First-principles data

surface reaction RuCl₂(CO)₃_ads → RuCl₂(CO)₂_ads + CO_ads on Ru(0001) with an O precoverage of 7.9 × 10¹⁴ atoms/cm², in-plane cell area 1.02 nm² / harmonic transition-state theory on r2SCAN+rVV10//rev-vdW-DF2 (remark: the same calculation in rev-vdW-DF2 missed its lab check on clean surfaces' barriers; may be too fast, as any rise to the separated fragments isn't counted) / log10 of the forward rate coefficient in s⁻¹ at 200 °C: 7.2 / log10 of the forward rate coefficient in s⁻¹ at 300 °C: 8.2 / log10 of the forward rate coefficient in s⁻¹ at 400 °C: 8.8 / log10 of the reactive sticking coefficient at 300 °C, neglecting site blocking by the layer: 0.0
the reaction RuCl2(CO)3* + Al* → RuCl(CO)3* + AlCl* on Al/Ru-terminated RuAl(110) / harmonic transition-state theory on r2SCAN+rVV10//rev-vdW-DF2 (remark: the same calculation in rev-vdW-DF2 missed its lab check on barriers; the slab's lower magnetic state isn't used) / log10 of the forward rate constant in site⁻¹ s⁻¹ at 200 °C and unit coverages: 6.7 / log10 of the forward rate constant in site⁻¹ s⁻¹ at 300 °C and unit coverages: 7.8 / log10 of the forward rate constant in site⁻¹ s⁻¹ at 400 °C and unit coverages: 8.6 / log10 of the reverse rate constant in s⁻¹ at 300 °C, per site at unit coverages: -2.8
the reaction BH3* → BH2* + H* on Mo(321) precovered with 1.8 acac per nm², 1.67 nm² cell, acac: acetylacetonate / harmonic transition-state theory on optB88-vdW//rev-vdW-DF2 (remark: the same calculation in rev-vdW-DF2 missed its lab check on clean surfaces' barriers; the layer has a lower arrangement that the search missed) / log10 of the forward rate coefficient in s⁻¹ at 200 °C: 12.9 / log10 of the forward rate coefficient in s⁻¹ at 300 °C: 13.0 / log10 of the forward rate coefficient in s⁻¹ at 400 °C: 13.0 / log10 of the reverse rate constant in s⁻¹ at 300 °C, per site at unit coverages: 7.9
reaction Al(CH3CH(CH2)CH3)* + H* → Al* + CH3CH(CH3)CH3* on Al/Cu-terminated θ-CuAl2(101) / harmonic transition-state theory on rev-vdW-DF2 (remark: this method missed its lab check on barriers) / log10 of the forward rate constant in site⁻¹ s⁻¹ at 200 °C and unit coverages: -3.4 / log10 of the forward rate constant in site⁻¹ s⁻¹ at 300 °C and unit coverages: -0.5 / log10 of the forward rate constant in site⁻¹ s⁻¹ at 400 °C and unit coverages: 1.5 / log10 of the reverse rate constant in s⁻¹ at 300 °C, per site at unit coverages: -1.7